Within PET-MAD-S 1.6 (machine-learned potential), AuHgH3 (Pm-3m) is found to have an energy of formation of 0.91 eV/atom. Within SevenNet-0 (machine-learned potential), ordered Ge0.125Si0.875 (P-43m, cubic) is found to have an energy of formation of 0.00 eV/atom.